HSE06 ΔSCF on r²SCAN+rVV10 geometries gives a surface Si atom (bonded to 2 Si, and to 2 F of the adsorbate; level with the adsorbate-free surface's top heavy atom) beside reacted SF6 (split into F4S (with no bond to the surface) and 2 × F (on Si)) on dimerized Si(100) (2×1) with a monolayer of H, one on each dimer atom (coverage 0.85 per nm²) (remark: its lab check passed, but had no case like this; other products may be lower) a Si 2p3/2 core-electron binding energy (CEBE) from the adsorbate-free substrate's vacuum level on a scale anchored to one measured line of 106.30 eV and a Si 2p3/2 relative binding energy (substrate line set to zero) of 2.39 eV.